Calculated properties

formula, case, method, remark, overlayer-induced change in work function ΔW [eV]
pristine (111) facet of Ir, "ordered monolayer of the phosphonic acid C12H24F3O3P (R-PO(OH)2 → RPO3H* + ½ H2, R = 12,12,12-trifluorododecyl), 3.14 molecules per square nanometre, with 1 in the computational cell", r²SCAN+rVV10 on rev-vdW-DF2 geometries, this kind of calculation missed its lab check; such changes were mostly too negative, -1.23
pristine (111) facet of Ag, "ordered monolayer of the phosphonic acid C12H27O3P (R-PO(OH)2 → RPO3* + H2, R = dodecyl), 3.97 molecules per square nanometre, with 2 in the computational cell", BEEF-vdW on rev-vdW-DF2 geometries, this kind of calculation missed its lab check; such changes were mostly too negative, 0.81
pristine (110) facet of Ta, "ordered monolayer of the thiol C11H22S (R-SH → RS* + ½ H2, R = undec-10-enyl), 4.35 molecules per square nanometre, with 1 in the computational cell", optB88-vdW on rev-vdW-DF2 geometries, this kind of calculation missed its lab check; such changes were mostly too negative; noisy by about 0.05 eV, -2.04
pristine (0001) facet of Ru, "ordered monolayer of the alkyne C12H5F17 (R-C≡CH → RCC* + ½ H2, R = 1H,1H,2H,2H-perfluorodecyl), 2.65 molecules per square nanometre, with 1 in the computational cell", optB88-vdW on rev-vdW-DF2 geometries, this kind of calculation missed its lab check; such changes were mostly too negative; noisy by about 0.05 eV, 0.45